DFT results

r2SCAN+rVV10 run on SiSn (P3m1, No. 156), P dopant on a Si site (next to 4 Si), site fraction 1/12 finished: electronic DOS in a window of about ±0.4 eV centered on the Fermi energy = 0.189 states/eV per atom